tetragonal MnPt$_3$Ge (No. 129) by GGA-PBE => magnetic moment 0.00 μB per atom
hexagonal La$_2$ZnSi$_3$ (No. 187) by r²SCAN => magnetic moment 0.00 μB per atom
orthorhombic Mn$_4$CoIrGa$_2$ (No. 31) by r²SCAN => magnetic moment 0.00 μB per atom
monoclinic B$_3$O$_4$F (No. 4) by r²SCAN => magnetic moment 0.00 μB per atom
hexagonal Np$_2$Ir$_3$In (No. 194) by r²SCAN => magnetic moment 0.00 μB per atom
CoZnGa2 (P21/c) by GGA-PBE => magnetic moment 0.00 μB per atom
hexagonal CsPF$_6$ (No. 194) by r²SCAN0 => magnetic moment 0.00 μB per atom
tetragonal BiTaO$_4$ (No. 88) by r²SCANh => magnetic moment 0.00 μB per atom